Simulation summary

Task: estimate the DFT (PBEsol) result for Ca$_{4}$FeMn$_{2}$C$_{5}$ [C2/m].
Answer: mean distance from Mn to its 2 nearest neighbours 1.885 Å

Task: estimate the r2SCAN meta-GGA result for Mn$_{4}$VPtC$_{2}$ [Immm].
Answer: mean distance from Mn to its 2 nearest neighbours 1.967 Å